hybrid DFT (HSE06) predicts that the (100) facet of NaPdTl2F6 (sodium palladium thallium fluoride) (I4/mmm, tetragonal) (8.9 Å slab) has a calculated E_gap of 0.00 eV.

Experimentally, BaMoO4 (I41/a) has an optical gap of 4.5 eV (scheelite, powder, ball-milled 5 h at 500 rpm, crystallite size 24 nm, UV-Vis absorption). v2-sregTM gives scheelite-type BaMoO4 (I41/a, tetragonal) a calculated largest gap near E_F of 4.356 eV and a calculated energy gap between occupied and unoccupied states of 4.356 eV.

MVS gives a Sn(Au) center in purple plague (AuAl2) (Fm-3m, cubic) (on 1 of 16 sublattice sites) (remark: doubtful) a DOS within ~0.4 eV of E_F of 0.277 states/eV per atom.

DFT (PBEsol) gives a (11-20) film of Y4PdCu2Zn (about 7 Å thick ({110} on the underlying cubic axes), with Li for the outermost Cu) (remark: doubtful) a magnetic moment per atom of 0.10 Bohr magnetons per atom.

hybrid DFT (HSE06) predicts that NbNiGe (niobium nickel germanide) (Pnma, orthorhombic) (remark: doubtful: it includes the strain energy of another functional's geometry) has a formation enthalpy of -0.58 eV/atom.

OFR2 gives a neutral Nb(i) center in Zr-Nb-Al compound ZrNb2Al (P4/mmm, tetragonal) (pure-element reservoirs, 32-atom supercell) (remark: doubtful: it includes the strain energy of another functional's geometry) a formation enthalpy of 1.72 eV.

DFT (PBEsol) gives kesterite-type Cu2ZnSnS4 a calculated energy gap between occupied and unoccupied states of 0.110 eV and a calculated largest gap near E_F of 0.330 eV.

HISS predicts that a two-dimensional crystal of ZrS2Br2 (C2/m, monoclinic) (2 layers thick) has a calculated E_gap of 2.86 eV.

DFT (LDA) predicts that YZr5In6 (Immm) has a DOS within ~0.4 eV of E_F of 0.752 states/eV per atom.

hybrid DFT (HSE06) predicts that a Zn(In) center in ScInS2 (scandium indium sulfide) (R-3m, rhombohedral) (on 1 of 7 sublattice sites) (remark: doubtful: it includes the strain energy of another functional's geometry) has a ΔE_sub of 1.36 eV.

MS-B86bl predicts that Li2Ta3N5 (lithium tantalum nitride) (C2/m, monoclinic) has a DOS within ~0.4 eV of E_F of 0.169 states/eV per atom.

hybrid DFT (HSE06) predicts that the (001) surface of Pt3Sn2 (Pnma) (8.8 Å film) has a calculated E_gap of 0.00 eV.

vdW-DF3-opt1 predicts that the Ca-Mg-Cu compound CaMgCu (P-62m, hexagonal) (remark: doubtful: it includes the strain energy of another functional's geometry) has a formation enthalpy of -0.15 eV/atom.

DFT (r2SCAN) predicts that a two-dimensional crystal of AgBSe2 has an electron affinity of 4.13 eV.

DFT (PBEsol) predicts that an As(Sn) center in rock-salt SnTe (Fm-3m, cubic) (on 1 of 16 sublattice sites) has an a-axis lattice constant of 6.262 Å, an average bond length at the dopant site (6 nearest neighbors) of 3.023 Å and a relative change in volume per atom of -1.325 %.

WC gives the (100) facet of Ba-Au-Ga-Al compound BaAu2GaAl (I-4m2, tetragonal) (8.9 Å slab) (remark: doubtful: it includes the strain energy of another functional's geometry) an E_surf of 0.94 J m-2.

r2SCAN+rVV10 gives a Zr(Hf) center in BaPbHf2O6 (barium lead hafnium oxide) (Amm2, orthorhombic) (on 1 of 6 sublattice sites) (remark: doubtful: it includes the strain energy of another functional's geometry) a ΔE_sub of 0.27 eV.

hybrid DFT (HSE06) predicts that the Sc-Ru-Zn-Ga compound Sc4Ru2ZnGa (R-3m, rhombohedral) has a DOS within ~0.2 eV of E_F of 0.420 states/eV per atom.

WC gives Ca2ZnNAs (P21/m, monoclinic) a calculated E_gap of 0.77 eV.

DFT (r2SCAN) gives Sr2CdBiSb (strontium cadmium bismuth antimonide) (Cmc21, orthorhombic) a calculated E_gap of 0.62 eV.

When SnS2 (P-3m1) is measured, the band gap is 2.2 eV (n-type). r2SCAN+D3(BJ) predicts that a neutral Sn(i) center in 2H-SnS2 (P-3m1, trigonal) (calculated in a cell of 27 atoms) has a calculated largest gap near E_F of 0.471 eV and a calculated energy gap between occupied and unoccupied states of 0.000 eV.

r2SCAN+SOC predicts that the (010) facet of Ca2AuGe2 (calcium gold germanide) (C2/m, monoclinic) (4.4 Å slab) has a DOS within ~0.2 eV of E_F of 0.576 states/eV per atom.

DFT (PBEsol) gives a neutral O(i) center in Ta-Fe-Co compound Ta2Fe3Co (R-3m, rhombohedral) (calculated in a cell of 24 atoms) a DOS within ~0.4 eV of E_F of 1.184 states/eV per atom, a spin polarization near E_F of -6.53 %, a total spin magnetic moment of the cell of 11.32 μ_B and a largest on-site spin moment of 1.287 μ_B.

DFT (r2SCAN) gives Cr substituting for V in VRu2Si (P4/mmm) (1 in 8) a ΔE_sub of 0.34 eV.